With HSE06 on r2SCAN geometries, we obtain for an O atom (neighbours Zn at 2.01 Å (which has 4 O), Zn at 2.02 Å (4 O), In at 2.17 Å (5 O), In at 2.36 Å (5 O); 2.58 Å from the defect) at an O vacancy (charge +2; the missing O was bonded to 2 In and 2 Zn; nearest metals In at 2.4 Å, In at 2.5 Å, Zn at 2.5 Å, Zn at 2.9 Å and Zn at 2.9 Å) in a-InZnO (In:Zn = 1:3) (remark: such values missed their lab check; a learned potential made the glass; the sign means little, as η is near 1) a quadrupole coupling C_Q of ¹⁷O of -2.24 MHz and a field-gradient asymmetry η of 0.83.
With HSE06 on r2SCAN geometries, we obtain for an O atom (bonded to 4 In; to 3 In and 1 Zn without the defect; 2.28 Å from the defect) at an O vacancy with one H 3.4 Å away (charge -1; as H on metal; the missing O was bonded to 3 In and 1 Zn; the metals nearest to the vacant site are In at 1.7 Å, In at 2.0 Å, In at 2.4 Å, In at 2.5 Å and Zn at 3.7 Å) in a-InZnO (In:Zn = 5:1) (remark: such values missed their lab check; a learned potential made the glass; the structure isn't a minimum in HSE06; it may ionize in a larger cell; metals trap two of the electrons, and in HSE06 such forms are almost never as stable as charge +1) a quadrupole coupling C_Q of ¹⁷O of -4.01 MHz.
With LAK on r2SCAN geometries, we obtain for an O atom (bonded to 3 In; 3.15 Å from the defect) at interstitial H (charge -1; as a hydroxyl; nearest metals In at 2.8 Å, In at 2.8 Å, In at 3.0 Å, In at 3.0 Å and In at 3.2 Å) in a-InGaO (In:Ga = 2:1) (remark: such values missed their lab check; a learned potential made the glass; metals trap two of the electrons, and in HSE06 such forms are almost never as stable as charge +1; includes a lasting rearrangement of the glass) a quadrupole coupling C_Q of ¹⁷O of 5.09 MHz.
Calculations on an O atom (bonded to 3 Ga; 2.84 Å from the defect) at interstitial H (charge +1; as a hydroxyl; nearest metals Ga at 2.4 Å, Ga at 2.5 Å, Ga at 2.9 Å, Ga at 3.1 Å and Zn at 3.3 Å) in a-GaZnO (Ga:Zn = 5:1) with LAK on r2SCAN geometries (remark: such values missed their lab check; a learned potential made the glass) yield a quadrupole coupling C_Q of ¹⁷O of 5.20 MHz.
Calculations on an O atom (bonded to 1 In, 2 Ga and 1 Zn; 3.95 Å from the defect) at interstitial H (charge -1; as a hydroxyl; nearest metals In at 2.6 Å, Ga at 2.8 Å, In at 2.9 Å, Ga at 3.0 Å and In at 3.1 Å) in amorphous In-Ga-Zn oxide (In:Ga:Zn = 2:3:1) with r2SCAN (remark: such values missed their lab check; a learned potential made the glass; metals trap two of the electrons, and in HSE06 such forms are almost never as stable as charge +1; includes a lasting rearrangement of the glass) yield a quadrupole coupling C_Q of ¹⁷O of -1.85 MHz and a field-gradient asymmetry η of 0.57.
Calculations on an O atom (bonded to 2 In and 2 Zn; 3.19 Å from the defect) at an O vacancy with one H 3.3 Å away (charge -1; as H on metal; the missing O was bonded to 3 In and 1 Zn; the metals nearest to the vacant site are In at 1.7 Å, In at 2.1 Å, In at 2.5 Å, In at 2.7 Å and Zn at 3.7 Å) in amorphous In-Ga-Zn oxide (In:Ga:Zn = 3:1:2) with LAK on r2SCAN geometries (remark: such values missed their lab check; a learned potential made the glass; it may ionize in a larger cell; metals trap two of the electrons, and in HSE06 such forms are almost never as stable as charge +1) yield a quadrupole coupling C_Q of ¹⁷O of -1.49 MHz.
With r2SCAN with semicore states, we obtain for an O atom (bonded to 3 Ga at 1.86 to 1.96 Å) in a-GaZnO (Ga:Zn = 2:1) (defect-free, quenched sample 4) (remark: such values missed their lab check; a learned potential made the glass) a quadrupole coupling C_Q of ¹⁷O of 5.18 MHz.
Calculations on an O atom (bonded to 4 In; 3.90 Å from the defect) at interstitial H (charge -1; as a hydroxyl; nearest metals In at 2.5 Å, In at 2.5 Å, In at 2.6 Å, In at 2.8 Å and In at 3.2 Å) in a-InGaO (In:Ga = 3:1) with HSE06 on r2SCAN geometries (remark: such values missed their lab check; a learned potential made the glass; metals trap two of the electrons, and in HSE06 such forms are almost never as stable as charge +1; includes a lasting rearrangement of the glass) yield a quadrupole coupling C_Q of ¹⁷O of 2.20 MHz.